DFT results

| crystal | space group | case | theory | remark | result |
|---|---|---|---|---|---|
| (0001) surface of ruthenium with a quarter monolayer of oxygen in a (2×2) array of hcp hollows, following uptake of 11.9 chlorine atoms per square nanometer | - | 1.01 nm² cell | RPBE//r2SCAN+rVV10 | a rebuilt layer, which a real surface needn't reach; r2SCAN+rVV10 missed its lab check on level shifts | φ 6.25 eV; work function change relative to the unmodified surface 1.25 eV |
| rhombohedral perovskite lanthanum aluminate | - | H(i) defect, charge +1, C1 symmetry | HSE06 at r2SCAN's lattice | - | length of the defect's H-O bond 0.975 Å; d(H···O) from the defect H to the closest acceptor it faces 1.74 Å |
| α-cristobalite SiO2(101) with 4.9 single silanols per nm² | - | surface O atom (bonded to Si, and to Hf of the adsorbate; 0.4 Å below the adsorbate-free surface's top heavy atom) beside the adsorbed product of the step Hf-O-H* + Hf(NMe2)4 → Hf-O-Hf(NMe2)3* + HNMe2 (earlier: HfCl4 binds at O-H and loses Cl as HCl, then H2O replaces the grafted group's Cl with OH, releasing HCl (three times)), coverage 0.61 per nm² | r2SCAN ΔSCF on r2SCAN+rVV10 geometries | its lab check passed, but had no case like this; the product may have lower forms | E_B(O 1s) (adsorbate-free surface E_vac = 0, calibrated to one experimental line) 537.00 eV; O 1s binding energy shift relative to the substrate peak -0.97 eV; O 1s XPS shift due to initial-state effects, measured from the substrate's own peak -0.34 eV; O 1s core-level shift from the substrate line (final-state part only) -0.63 eV |
| indium gallium zinc oxide (ZnInGaO4) | No. 160 | Be(In) defect | DFT (r2SCAN) | - | QTAIM charge of the Be atom with the defect in the +3 charge state 1.76 e; QTAIM charge of the Be atom with the defect in the +2 charge state 1.76 e; QTAIM charge of the Be atom with the defect in the +1 charge state 1.77 e; QTAIM charge of the Be atom with the defect in the -1 charge state 1.77 e |
| Σ5 (310)[001] symmetric tilt grain boundary in diamond-cubic Si | - | - | DFT (r2SCAN) | from thin grains and few k-points, so it can be tenths of an eV off | position of the highest occupied level relative to the bulk valence band edge -0.22 eV; lowest unoccupied level minus the bulk CBM 0.11 eV |
| Σ = 11 (332) symmetrical [1-10] tilt boundary in f.c.c. copper | - | - | LAK + Landauer transport | the same calculation in r2SCAN missed its lab check | area-specific resistance 0.188 fΩ m²; mean electron reflectivity 17.4 %; areal Landauer conductance 0.9256 ×10¹⁵ S/m² |
| a-HfO2 with 6.7 F/nm² | - | reaction Hf(NMe2)4* → Hf vacancy + Hf(NMe2)4(g) at a top Hf atom (originally bonded to 5 F and 1 O), 1.19 nm² cell | r2SCAN+rVV10 | not checked against measurements; a state may be metastable; one patch of a glass that a learned potential made; the surface is metastable, as it has a lower form | desorption energy of the volatile etch product 3.78 eV |
| solution-phase binding step F⁻ + [TiF4(H2O)2]⁻ ⇄ [TiF5(H2O)]²⁻ + H2O (solvent: water) | - | - | ωB97M-V/SMD//B3LYP-D4 with 12 explicit outer waters | this method missed its lab check; the method's mean absolute error on like measurements is 1.8 log units | common logarithm of the equilibrium binding constant at 25 °C -1.4; standard free energy of reaction (ΔG°_r, 25 °C) 8.0 kJ/mol |
| α-silicon nitride | - | C(i) defect | G₀W₀@r2SCAN + r2SCAN relaxation energies | a lower state may be missing; the host's gap may be too narrow; not converged with the cell's size; not checked against measurements | (2+/+) double donor level above the valence band 1.77 eV; (+/0) donor level above the valence band 2.53 eV; (0/2−) transition level above the valence band 3.50 eV |
| Σ53 (6-41)[11-2] symmetric tilt grain boundary in CsCl-type IrAl | - | - | DFT-PBEsol | not checked against measurements | grain-boundary energy, γ_GB 1.579 J/m2 |
| bare TiN (100) substrate | - | Al atom (bonded to O and 2 C, and to N of the surface) of intact adsorbed AlMe2(OiPr), coverage 0.86 per nm² | r2SCAN on r2SCAN+rVV10 geometries | - | ground-state partial charge on Al from Bader analysis 2.35 e |
| NH3-assisted hydrolysis of the Ga–As bond in the GaAs cluster model Ga(OH)2(H2O)-AsH2 in aqueous solution | - | 3 further explicit waters, etchant at 1 mol/L, hydrolysis | ωB97M-V/C-PCM//B3LYP-D4 | this method missed its lab check; a structure keeps a stray imaginary mode; includes the metal's uptake of water; the metal may hold too few waters | free-energy change at 25 °C from the separated reactants to the intermediate with the bond unbroken and no new group besides water on the metal 59.4 kJ/mol |
| wurtzite GaN with B on 8.33% of the cation sites | - | (0001) film at -3% biaxial strain, one quasi-random Ga44B4N48 cell, single domain | DFT (LDA) | not checked against measurements | C11 445 GPa; C12 192 GPa; C13 120 GPa; C33 487 GPa; C44 98 GPa |
| the aqueous conversion of [MoF(OH)3(H2O)2] (distorted octahedral, triplet) to [MoOF(OH)(H2O)2] (square pyramidal, singlet) | - | balanced by liquid water | PBE0-D3(BJ)/SMD//B3LYP-D4 with no outer waters | not checked against measurements | ΔG° at 25 °C 35.1 kJ/mol |
| the gas-phase dissociation BeI → Be + I | - | - | CCSD(T)//ωB97X-D3(BJ) | not checked against measurements | bond dissociation energy at 0 K 2.17 eV |
| gas-phase reaction HMe-amd → CH3NC(CH3)NCH2 + H2 | - | HMe-amd: N,N'-dimethylacetamidine | RPBE//PBE0-D3(BJ) | the same calculation in ωB97M-V missed its lab check on main-group barriers | enthalpy of activation at 298 K for a single step 279.4 kJ/mol |
| aluminum nitride (AlN) | - | Si(N) defect, charge +2, spin 3/2, about C3v symmetry, nucleus: N with 4 Al at 1.84 to 1.91 Å, 3.17 Å from the atom with the most spin, mean of 6 alike | PBEsol on HSE06 geometries | - | ¹⁴N Fermi contact hyperfine constant 2.65 MHz; dipolar hyperfine coupling T of ¹⁴N (A∥ = A_iso + 2T) 1.26 MHz; ¹⁴N nuclear quadrupole coupling constant 0.21 MHz; Voronoi atomic spin population ρ 0.070 electrons |
| Pt2Si | I4/mmm | (101) surface, outer planes as cut: Si/Pt/Pt/Si at depths of 0.0/0.8/2.5/3.3 Å, axes: 4.0 × 4.0 × 6.0 Å | RPBE//rev-vdW-DF2 | not checked against measurements | surface energy σ (at mid-range chemical potentials) 1.54 J/m2 |
| Cu2O(100) slab with 5.6 bridge-bonded OH per nm² (native Cu oxide model) | - | reaction O-H* + MoCl5 → O-MoCl4* + HCl at a full inhibitor layer of bis(dimethylamino)dimethylsilane (bound by SiMe2(NMe2)2 + H* → SiC4H12N* + C2H7N; 1.4 per nm²), less one molecule per cell,, 1.43 nm² cell, gas at 10 Pa | transition-state theory on HSE06-D3(BJ)//r2SCAN+rVV10 | not checked against measurements; its electronic state is in doubt; with estimated vibrations | base-10 logarithm of the per-site net rate in s⁻¹ at 250 °C, assuming no competing reactions 4.1; base-10 logarithm of the per-site net rate in s⁻¹ at 400 °C, assuming no competing reactions 4.1; base-10 logarithm of the per-site net rate in s⁻¹ at 550 °C, assuming no competing reactions 4.0 |
| interstitial N2 molecule in a-InGaZnO of composition In:Ga:Zn = 10:1:1 | - | mean over sites beside voids, Fermi level at the conduction band minimum, against N2 gas | hybrid DFT (HSE06) | a learned potential made the glass; not checked against measurements; without dispersion | ΔE_f (charge 0) 1.51 eV |
| otherwise H-passivated 4H-SiC(000-1) surface with bilayer-high steps | - | reaction CH3* + H* → CH2* + H2(g) (elimination from an adsorbed fragment; the group's H leaves with the other site's H, and its C atom bonds to that site) at an atom of a step's edge and a top atom bonded to it (Si-CH3 and C-H), 2.62 nm² cell | r2SCAN+rVV10 | - | zero-point energy difference between transition state and initial state -0.33 eV; change in zero-point energy on reaction to the separated products -0.29 eV |
| isolated slab with 6 metal-atom layers built from bulk P21/c ZrO2 in the (-111) orientation | - | 2×1 cell, bare | r2SCAN+rVV10 | not checked against measurements | surface stress component parallel to the 13.52 Å lattice vector (positive = tensile) 3.64 N/m; surface stress component perpendicular to the 13.52 Å axis (positive in tension) 2.17 N/m; magnitude of the surface shear stress along the 13.52 Å cell edge 0.17 N/m |
| gaseous [AgEt]2 | - | - | PBE0-D3(BJ) | - | μ 4.58 D; E(HOMO) -5.34 eV; calculated HOMO-LUMO energy gap 2.95 eV; ZPE correction to the electronic energy 336.4 kJ/mol; standard molar entropy at 298 K 449 J/(mol K); harmonic frequency of the mode with the highest IR intensity 2997 cm⁻¹ |
| an O vacancy near the interface of amorphous HfO2 on amorphous InGa3Zn2O8 | - | 5.8 Å into the amorphous HfO2 from interface 1, total charge +1, reaction: H in the O vacancy → the vacancy + H on a nearby anion | r2SCAN + transition-state theory with a kT/h prefactor | one path at one site in one model; may include a change elsewhere in the stack; a lower spin state wasn't relaxed; not checked against measurements | decadic logarithm of the forward rate constant in 1/s, corrected for zero-point energy, at 125 °C -18.8; decadic logarithm of the forward rate constant in 1/s, corrected for zero-point energy, at 400 °C -5.6 |
| a 4-atom Ta cluster on monolayer 1T-HfS2 | - | lowest form found, unreacted with the surface | DFT-PBEsol | the same calculation in r2SCAN+rVV10 missed its lab check; a much lower form may have been missed; rests on an intact structure that is metastable against reacting with the surface | energy to remove one atom from the cluster as an isolated adatom 1.14 eV |
| fluorite-type scandium dihydride | No. 225 | r2SCAN structure | LAK + Boltzmann transport with a constant mean free path | the same calculation in r2SCAN missed its lab check | ordinary Hall coefficient for ω_cτ ≪ 1 at 295 K (R_H < 0 for electrons) 0.140 ×10⁻¹⁰ m³/C |
| the aqueous cleavage of the Ge-O bond of Ge(OH)3-OGe(OH)3 (a cluster model of GeO2) by water (helped by NH3) | - | 3 further explicit waters, etchant at 1 mol/L, associative path | B3LYP-D4/C-PCM | this method missed its lab check | increase in Gibbs energy at 25 °C across the pair of points setting the barrier in ωB97M-V 16.1 kJ/mol |
| non-crystalline In–Ga–Zn oxide with [In]:[Ga]:[Zn] = 5:1:3 | - | Zn atom (bonded to 5 O at 2.01 to 2.11 Å), defect-free, quenched sample 3 | DFT (r2SCAN) | such values missed their lab check; a learned potential made the glass | ⁶⁷Zn quadrupole coupling constant (C_Q) 21.0 MHz; quadrupolar asymmetry 0.17 |
| the reaction SiF3* → SiF2* + F* on Ni/Si-terminated NiSi(111) | - | - | optB88-vdW//rev-vdW-DF2 | the same calculation in rev-vdW-DF2 missed its lab check | forward activation barrier from the adsorbed reactant 0.71 eV |
| the gas-phase ion-pair formation e⁻ + MoF5(NHMe) → MoF4(NHMe)⁺ + F⁻ + e⁻ | - | - | B2GP-PLYP-D3(BJ)//ωB97X-D3(BJ) | not checked against measurements | 0 K thermochemical threshold energy 9.01 eV |
| α-alumina | - | Mg(Al)-H(i), charge +2, C1 symmetry | PBEsol at r2SCAN's lattice | - | length of the defect's H-O bond 1.020 Å; d(H···O) from the defect H to the closest acceptor it faces 1.626 Å |
| non-crystalline In–Ga–Zn oxide with [In]:[Ga]:[Zn] = 4:2:3 | - | O atom (bonded to 3 In at 2.08 to 2.16 Å), defect-free, quenched sample 3 | r2SCAN with semicore states | such values missed their lab check; a learned potential made the glass; the sign means little, as η is near 1 | nuclear quadrupole coupling constant C_Q of ¹⁷O 3.71 MHz |